Computed values

crystal  space group  method  calculated smallest direct gap [eV]
monoclinic In₂GeSiO₇  #8  DFT (PBEsol)  2.569